{"compound": "C1 N1 Si1 Zr1", "space_group": "P4/mmm, No. 123", "method": "GGA-PBE", "bulk modulus B_0 [GPa]": 207}
{"compound": "LaSbFe2O6", "space_group": "R32", "method": "PET-OMat-S (machine-learned potential)", "lowest q = 0 optical phonon frequency ν_opt (minus sign if imaginary) [cm^-1]": -156.5}
{"compound": "As2 Eu1 Pd1 Ru1", "space_group": "P4/nmm, No. 129", "method": "GGA-PBE", "V/N [A^3/atom]": 19.1}
{"compound": "Ti4Nb2C3N3", "space_group": "Pm", "system": "+1.6% biaxial strain in the (001) plane", "method": "r²SCAN", "N(E) within ~0.4 eV of E_F [states/eV per atom]": 0.322, "energy relative to the unstrained structure [meV/atom]": 8.649, "avg. in-plane stress (+ = tension) [GPa]": 8.488}
{"compound": "NbMo4", "space_group": "Fmmm", "method": "WC", "lowest q = 0 optical phonon frequency ν_opt (minus sign if imaginary) [cm^-1]": 88.86}
{"compound": "cadmium(II) sulfide (CdS)", "space_group": "P63mc, No. 186", "experiment": "CdS (phase not stated): density = 4.82 g/cm³ (single crystal, hexagonal, class 6mm)", "method": "r²SCAN", "mass density [g/cm3]": 4.712, "nearest-neighbor distance averaged over all atoms [Å]": 2.547, "unit cell dimension a [Å]": 4.162, "lattice parameter c [Å]": 27.15, "average Cd-site bond length (4 nearest neighbors) [Å]": 2.548}
{"compound": "Au1 Li2 P1", "space_group": "P63/mmc, No. 194", "method": "GGA-PBEsol", "N(E) within ~0.2 eV of E_F [states/eV per atom]": 0.079}
{"compound": "Co8 Mo1 Nb3", "space_group": "P-4m2, No. 115", "system": "external pressure of 6 GPa", "method": "GGA-PBE", "N(E) within ~0.4 eV of E_F [states/eV per atom]": 1.602}